According to r2SCAN, CrMg4Pd15 (P4/mmm) has a shortest Cr–Pd distance of 2.75 Å, a shortest Pd–Pd bond length of 2.75 Å and a shortest Mg–Pd distance of 2.77 Å.